Task: estimate the DFT (r2SCAN) result for YSeS (P2₁/c, monoclinic).
Answer: net spin moment 0.0 μB per atom

Q: What does DFT (r2SCAN) give for Ti₂PbC MAX phase?
A: The net spin moment is 0.0 μB per atom.

Q: What does DFT (r2SCAN) give for W5C4 (R-3m)?
A: The net spin moment is 0.0 μB per atom.

Task: estimate the r2SCAN+rVV10 result for HgPt(CN)₂ (Fddd, orthorhombic).
Answer: net spin moment 0.0 μB per atom

Task: estimate the DFT-PBE result for Ta₃Mo₂CN₂ (I4/mmm, tetragonal).
Answer: net spin moment 0.0 μB per atom

Q: What does r2SCAN+U give for 9R-BaMnO₃?
A: The net spin moment is 0.0 μB per atom.

Q: What does r2SCAN+rVV10 give for SrAgSF (P4bm)?
A: The net spin moment is 0.0 μB per atom.

Task: estimate the r2SCAN+rVV10 result for ordered ZrSe₂.₅S₀.₅ (P1̄, triclinic).
Answer: net spin moment 0.0 μB per atom

Q: What does DFT (r2SCAN) give for rubidium chromium oxide (RbCrO₂) (R3̄m, rhombohedral)?
A: The net spin moment is 0.0 μB per atom.

Task: estimate the DFT (r2SCAN) result for strontium protactinium oxide (SrPa₂O₆) (Pnma, orthorhombic).
Answer: net spin moment 0.0 μB per atom

Task: estimate the r2SCAN+D4 result for B₂H₅Cl (P2₁/m, monoclinic).
Answer: net spin moment 0.0 μB per atom

Q: What does r2SCAN+U give for aluminum chromium oxide (AlCrO₃) (C2/m, monoclinic)?
A: The net spin moment is 0.0 μB per atom.